First-principles data

compound, space group, system, functional, remark, highest optical phonon frequency at Γ [cm-1]
Ge₅Si, No. 156, -, GGA-PBEsol, without LO-TO splitting, 392
Sn₄C₃Ge, No. 115, -, PBE+D3(BJ), without LO-TO splitting, 555
SnSi4C5, P3m1, -2.4% biaxial strain in the (0001) plane, GGA-PBE, without LO-TO splitting, 928
In2WO6, P42/mnm, -, GGA-PBE, without LO-TO splitting, 799